First-principles data

formula  symmetry  system  functional  result
Mo₂Ta₃  R3̄m  Zr on the Ta site (ZrTa) (next to 7 Mo and 7 Ta), 1 of 21 replaced  BEEF-vdW  density of states within about 0.4 eV of the Fermi energy 0.798 states/eV per atom
Al₄W  Cm  Ta on the W site (TaW) (10-fold site), 1 of 6 replaced  GAM  density of states within about 0.4 eV of the Fermi energy 0.334 states/eV per atom
Pt₃MnSr₂Si₄  P4̄m2  Ga on the Si site (GaSi) (site 3 of 3), 12.5% Ga-doped  DFT (r2SCAN)  density of states within about 0.4 eV of the Fermi energy 0.433 states/eV per atom; degree of spin polarisation around E_F 0.54 %; total spin magnetic moment of the cell 6.514 μB; maximum site-projected spin moment 3.545 μB
SnZnMg  Cmc2₁  Li on the Zn site (LiZn), 1 of 8 replaced  hybrid DFT (HSE06)  density of states within about 0.4 eV of the Fermi energy 0.200 states/eV per atom
VO₂(R)  -  S on the O site (S_O), 1 of 16 replaced  hybrid DFT (HSE06)  density of states within about 0.4 eV of the Fermi energy 0.002 states/eV per atom; total spin magnetic moment of the cell 8 μB; maximum site-projected spin moment 1.178 μB
Pd₃S  Cmcm  P on the S site (PS), 25% P-doped  optPBE-vdW  density of states within about 0.4 eV of the Fermi energy 0.593 states/eV per atom
FeCoScSi₂  I4̄m2  Os on the Fe site (OsFe), 1 of 5 replaced  DFT (LDA)  density of states within about 0.4 eV of the Fermi energy 0.607 states/eV per atom
ZrNbSe2Te2  P2/m  neutral Te vacancy, 24-atom cell  HSE06+D3(BJ)  density of states within about 0.4 eV of the Fermi energy 0.344 states/eV per atom
1T-PtSe2  P-3m1  Re substituting for Pt, 1 in 9  rVV10  density of states within about 0.4 eV of the Fermi energy 0.363 states/eV per atom; degree of spin polarisation around E_F -17.31 %; total spin magnetic moment of the cell 2.468 μB; maximum site-projected spin moment 1.533 μB
Al₄CuRh₃La₂  P4̄m2  -  DFT-PBEsol  density of states within about 0.4 eV of the Fermi energy 0.731 states/eV per atom
ZrTiCu2Si4  P4mm  neutral Zr vacancy, 32-atom cell  DFT-PBEsol  density of states within about 0.4 eV of the Fermi energy 0.421 states/eV per atom
Sc₂SbS  R3m  neutral Sc vacancy (VSc) (site 2 of 2), 28-atom supercell  MS1  density of states within about 0.4 eV of the Fermi energy 0.543 states/eV per atom
HgCs  P1̄  Al on the Hg site (AlHg) (7-fold site), 1 of 16 replaced  hybrid DFT (HSE06)  density of states within about 0.4 eV of the Fermi energy 0.597 states/eV per atom
Ta2NbMo2S10  Cm  -  r2SCAN+D3(BJ)  density of states within about 0.4 eV of the Fermi energy 0.381 states/eV per atom
Ir₄Mo₁₁Ta  P1  intermediate defect pair  optPBE-vdW  density of states within about 0.4 eV of the Fermi energy 1.034 states/eV per atom
ZnCaSi  P6₃/mmc  Sn on the Si site (SnSi), 12.5% Sn-doped  DFT (r2SCAN)  density of states within about 0.4 eV of the Fermi energy 0.253 states/eV per atom
ordered Si₀.₅Ge₀.₂₅Sn₀.₂₅  Imm2  -  DFT (r2SCAN)  density of states within about 0.4 eV of the Fermi energy 0.048 states/eV per atom
PtCo₂Ni₃  Pm  -  DFT-PBEsol  density of states within about 0.4 eV of the Fermi energy 1.222 states/eV per atom; degree of spin polarisation around E_F -60.90 %; maximum site-projected spin moment 1.802 μB; formation energy referenced to the P2/m phases of NiPt and NiCo 8.810 meV per atom
AlOsMoLi  F4̄3m  -  hybrid DFT (HSE06)  density of states within about 0.4 eV of the Fermi energy 0.098 states/eV per atom
rock-salt HfN  -  Au on the Hf site (AuHf), 1 of 27 replaced  optPBE-vdW  density of states within about 0.4 eV of the Fermi energy 0.279 states/eV per atom
Hf5Zr3C8  P3m1  neutral C vacancy (site 8 of 8), 48-atom cell  hybrid DFT (HSE06)  density of states within about 0.4 eV of the Fermi energy 0.196 states/eV per atom
CaIrO3  P6322  V substituting for Ir, 1 in 6  DFT (r2SCAN)  density of states within about 0.4 eV of the Fermi energy 0.414 states/eV per atom
PdNF  P1̄  -  hybrid DFT (HSE06)  density of states within about 0.4 eV of the Fermi energy 0.133 states/eV per atom
Al₃Cu₃Ni₂  P6̄2m  neutral Cu vacancy (VCu), 24-atom supercell  MS-PBEl  density of states within about 0.4 eV of the Fermi energy 0.333 states/eV per atom